C₃H₈ClNO₄ [P2₁/c] (pressurized to 1 GPa) was studied in PBEsol+D3(BJ), where its me* equals 1.22 m₀.

Within r²SCAN, In₂GaN₃ [Immm] is found to have an average volume per atom of 12 Å³ per atom.

TiNb₃Se₈ [P3̄m1] was studied in rev-vdW-DF2, where its reflectance at 589 nm equals 27.01 %, its real part of the complex refractive index at 589 nm equals 2.319, its optical constant k at λ = 589 nm equals 1.301, its real part of the complex refractive index at 193 nm equals 1.622 and its optical constant k at λ = 193 nm equals 1.785.

Within HISS, CeNi [Cmcm] (+0.5% uniaxial strain along [010]) is found to have a calculated band gap of 0.0 eV. In experiments on unstrained CeNi (Cmcm), the band gap is 0 eV (a metal, no gap).

TaNi5Al4 [P4/mmm] was studied in GGA-PBEsol, where its calculated band gap equals 0.0 eV.

Within r²SCAN, VFeCoAu [Pmmm] (remark: doubtful) is found to have a formation energy of 0.0 eV/atom.

Within PBEsol+SOC, MnFePtCo [Imm2] is found to have a total magnetic moment per atom of 0.0 μB/atom.

CoRuF₆ [P312] was studied in MACE-MPA-0 (machine-learned potential), where its average volume per atom equals 13 Å³ per atom.

Mn₄Ir₃PtSn₄ [P4̄3m] (tetrahedral spin order) was studied in HSE, where its largest atomic spin magnetic moment equals 4.175 Bohr magnetons and its energy relative to the solution from a ferromagnetic initial guess equals -67.51 meV per Mn atom.

Within HSEsol, Pt₅Cu [P4/mmm] is found to have an average DOS within approximately ±0.2 eV of the Fermi level of 0.945 states/eV per atom, a modulus of rigidity (Hill average) of 53.13 GPa, a VRH Young's modulus of 149.6 GPa, an elastic stiffness c11 of 361.9 GPa, an elastic stiffness c12 of 218.6 GPa and an elastic stiffness c13 of 243.3 GPa.

Within GGA-PBEsol, V₃WSi₂C₆ [P3m1] (ordered P3m1 structure with 33% unlike-atom pairs) is found to have an a-axis length of 3.111 Å, a lattice parameter c of 15.99 Å, a density of 5.760 g/cm3 and an average nearest-neighbor distance of 1.914 Å.

Within HSE, InSiO3 [P-31m] (-2% uniaxial strain along [1-100]) is found to have a me* of 0.35 m₀.

Sn₃Zn₃Se₅Te [P3m1] was studied in HSE, where its calculated band gap equals 0.5 eV.

Within r²SCAN, Y₂ZrIr₃ [P4/mmm] (+2% biaxial strain parallel to (001)) is found to have a mean biaxial stress (tension positive) of 4.166 GPa.

Co₅Pd₂ [C2/m] was studied in BEEF-vdW, where its total magnetic moment per atom equals 1.3 μB/atom.

Within PET-OMat-S (machine-learned potential), Sc₂Rh₄ZnAl [R3̄m] is found to have an elastic stiffness c44 of 68.46 GPa, a Hill-averaged Poisson ratio of 0.302, an isotropic aggregate VP of 5.495 km s⁻¹, a speed of sound (shear waves, polycrystal) of 2.925 km s⁻¹ and an elastic Debye temperature θD of 393.1 K.

Within GGA-PBEsol, Cd₂HgS₂Te [Cm] is found to have an a-axis length of 14.22 Å, a unit-cell parameter b of 4.294 Å, a lattice parameter c of 6.040 Å, a density of 6.132 g/cm3, an average nearest-neighbor distance of 2.576 Å and a lattice parameter β (conventional cell) of 115.0 °.

In₅GaP₄Sb₂ [Pmm2] (+0.8% biaxial strain parallel to (010)) was studied in MACE-MPA-0 (machine-learned potential), where its average volume per atom equals 29 Å³ per atom.

Co₄CuSn₅ [P4/mmm] was studied in MS-PBEl, where its average DOS within approximately ±0.2 eV of the Fermi level equals 0.485 states/eV per atom, its DOS spin polarization near EF equals -22.18 % and its largest atomic spin magnetic moment equals 0.975 Bohr magnetons.

Within RPA@PBEsol, TiFePd₂ [I4/mmm] (remark: doubtful: it includes the strain energy of another functional's geometry) is found to have a formation energy of -0.5 eV/atom.

Within PET-OMat-S (machine-learned potential), CuTaVO6 [P1] (remark: not the ground state) is found to have an average volume per atom of 12 Å³ per atom.

Within PBEsol+SOC, MnAs₂O₆ [P3̄1m] (magnetic configuration: parallel) is found to have a calculated band gap of 0.5 eV.

Within HSE, Ca3Ag2Sn [P4/mmm] is found to have an average volume per atom of 27 Å³ per atom.

Ta₅Ru [C2/m] (-0.5% biaxial strain parallel to (001)) was studied in GGA-PBEsol, where its average volume per atom equals 17 Å³ per atom.

Within optB88-vdW, La₃Ir₇Pd₂ [R3̄m] is found to have an average DOS within approximately ±0.4 eV of the Fermi level of 0.821 states/eV per atom.

CoAlF6 [R-3] was studied in PET-OMat-S (machine-learned potential) (remark: without LO-TO splitting), where its ω_max(Γ) equals 628 1/cm.

Within PBEsol+SOC, MnZn₂Al₆ [P6̄2c] is found to have an average DOS within approximately ±0.4 eV of the Fermi level of 0.463 states/eV per atom, a largest atomic spin magnetic moment of 1.622 Bohr magnetons and a maximum absolute local orbital moment of 0.006 Bohr magnetons.

AlTaNi2 [P4/mmm] was studied in AM05, where its formation energy equals -0.5 eV/atom.

Within r2SCAN+rVV10, C₄H₅BrClN₃ [P1̄] is found to have a me* of 3.72 m₀.

TaTi2Mo13 [P4/mmm] was studied in GGA-PBEsol (remark: without LO-TO splitting), where its ω_max(Γ) equals 299 1/cm.

Within HISS, TaRu₂Al₅ [I4/mmm] is found to have an average volume per atom of 15 Å³ per atom.

CaAuAs [P6̄m2] (-2.4% uniaxial strain parallel to [11̄00]) was studied in r²SCAN, where its reflectance at 589 nm equals 41.37 %, its real part of the complex refractive index at 589 nm equals 3.873, its optical constant k at λ = 589 nm equals 1.636, its real part of the complex refractive index at 193 nm equals 1.574 and its optical constant k at λ = 193 nm equals 1.430.